DFT results

pseudowollastonite-type SrSiO3
functional: DFT (r2SCAN)
me*: 0.47 m0